Computed values

GGA-PBEsol predicts that VTaNb2Ge2 [Immm] has a bulk elastic modulus of 194 GPa.
DFT-LDA gives Pd8CuAgIn6 [I4/mmm] (remark: doubtful: it includes the strain energy of another functional's geometry) a ΔEf of -0.39 eV per atom.
rSCAN gives AuRuTaMg [F-43m] an average DOS within approximately ±0.2 eV of the Fermi level of 0.732 states/eV per atom and an avg. Fermi velocity vF of 3.786 10⁵ m/s.
HSE06+D3 gives RuN3O3I [P6_3mc] a calculated VBM–CBM gap of 1.92 eV.
rev-vdW-DF2 predicts that Al6WMo [C2/m] has a calculated VBM–CBM gap of 0.00 eV.
mBEEF predicts that GaAlAg2Mg12 [Cmmm] (+1% (001) biaxial strain) has a calculated VBM–CBM gap of 0.00 eV.
TM predicts that Pb2IrLa [Cmcm] (remark: doubtful: it includes the strain energy of another functional's geometry) has a ΔEf of -0.28 eV per atom.
GGA-PBEsol predicts that FeHf3 [Cmcm] (+1% (001) biaxial strain) has a volume of 18.8 Å3/atom.